{"compound": "amorphous InGaZnO4", "system": "O atom (bonded to 1 In, 1 Ga and 2 Zn; 3.17 Å from the defect) at interstitial H (charge -1; as a hydroxyl; nearest metals Zn at 2.4 Å, In at 2.6 Å, In at 2.6 Å, Zn at 2.8 Å and In at 3.2 Å)", "method": "DFT-r2SCAN", "remark": "such values missed their lab check; a learned potential made the glass; it may ionize in a larger cell; metals trap two of the electrons, and in HSE06 such forms are almost never as stable as charge +1; includes a lasting rearrangement of the glass", "¹⁷O quadrupole coupling constant (C_Q) [MHz]": -1.30, "quadrupole asymmetry parameter η": 0.59}
{"compound": "bare α-quartz SiO2(0001), closed by siloxane bridges", "system": "reaction HfCl4 → HfCl3* + Cl* (dissociative adsorption), slab model with a 1.44 nm² lateral cell", "method": "transition-state theory on HSE06-D3(BJ)//r²SCAN+rVV10", "remark": "r2SCAN+rVV10 missed its lab check on barriers; a lower path may exist; may be largely strain; the saddle may be that of another motion", "lg(r/s⁻¹) per free surface site, gas → TS, 1 Torr, 100 °C": -46.6, "lg(r/s⁻¹) per free surface site, gas → TS, 1 Torr, 200 °C": -36.6, "lg(r/s⁻¹) per free surface site, gas → TS, 1 Torr, 300 °C": -30.1, "lg(r/s⁻¹) per free surface site, gas → TS, 1 Torr, 400 °C": -25.5, "base-10 logarithm of the rate constant (s⁻¹) at 100 °C, with the adsorbed state as the initial state": -41.8, "base-10 logarithm of the rate constant (s⁻¹) at 200 °C, with the adsorbed state as the initial state": -30.5}